Simulation summary

In2GaAl2As5 [R3m], under an applied pressure of 1 GPa; PET-OMat-S (machine-learned potential); lowest zone-center optical phonon frequency (negative if imaginary): 35.68 1/cm